Calculated properties

Formula & System & Functional & Remark & Result \\
\hline
a-HfO$_2$/a-In$_3$GaZn$_2$O$_8$ interface with a nearby oxygen vacancy & 2.0 Å into the amorphous In3GaZn2O8 from interface 2, total charge 0, reaction: the O vacancy + H2 → 2 H on its cations & RPBE + transition-state theory with a kT/h prefactor & one path at one site in one model; only one step of a longer route, starting from an intermediate; not checked against measurements & log₁₀ of the forward reaction rate (s⁻¹) including zero-point energy at 125 °C 4.4; log₁₀ of the forward reaction rate (s⁻¹) including zero-point energy at 400 °C 8.1; log10 k$_r$ (s⁻¹, ZPE-corrected, T = 125 °C) 5.6; log10 k$_r$ (s⁻¹, ZPE-corrected, T = 400 °C) 8.8 \\
intact Hf–O bond close to the interface between amorphous HfO$_2$ and the amorphous SiO$_2$ beneath it (model 2) & 0.9 Å into the amorphous HfO2 from interface 1, total charge 0, reaction: among the atoms of Hf-O + H2, a step that breaks Hf-O and H-H and forms Hf-O, Hf-H, Hf-O and O-H & r2SCAN + transition-state theory with a kT/h prefactor & one path at one site in one model; a more direct path may be much lower; may include a change elsewhere in the stack; not checked against measurements & log₁₀ of the forward reaction rate (s⁻¹) including zero-point energy at 125 °C 4.9; log₁₀ of the forward reaction rate (s⁻¹) including zero-point energy at 400 °C 8.4 \\
a regular Si-N bond near the interface of nitrided SiO2 on the polar faces of 4H-SiC & 1.2 Å into the 4H-SiC from interface 2, the C face, (000-1), of 4H-SiC against nitrided SiO2, total charge 0, reaction: Si-N + H2 → Si-H + H-N & HSE06 + transition-state theory with a kT/h prefactor & one path at one site in one model; not checked against measurements & log₁₀ of the forward reaction rate (s⁻¹) including zero-point energy at 125 °C -9.6; log₁₀ of the forward reaction rate (s⁻¹) including zero-point energy at 400 °C -0.2; log10 k$_r$ (s⁻¹, ZPE-corrected, T = 125 °C) 5.2; log10 k$_r$ (s⁻¹, ZPE-corrected, T = 400 °C) 8.6 \\
a-ZrO$_2$/a-Al$_2$O$_3$ interface with a nearby oxygen vacancy & 5.2 Å into the amorphous Al2O3 from interface 1, total charge +2, reaction: H in the O vacancy + H on a nearby anion → the vacancy + H2 & HISS + transition-state theory with a kT/h prefactor & one path at one site in one model; not checked against measurements & log₁₀ of the forward reaction rate (s⁻¹) including zero-point energy at 125 °C 0.4; log₁₀ of the forward reaction rate (s⁻¹) including zero-point energy at 400 °C 5.7 \\